Calculated properties

Ga2AgLa3 [P4/mmm, No. 123]
functional: r²SCAN
distance between the nearest lanthanum and gallium atoms: 3.20 angstrom
distance between the nearest lanthanum and silver atoms: 3.33 angstrom

BiCdSb [C2/m, No. 12]
functional: r2SCAN+rVV10
R at λ = 450 nm: 77 %
R at λ = 550 nm: 80 %
R at λ = 633 nm: 82 %
R at λ = 650 nm: 83 %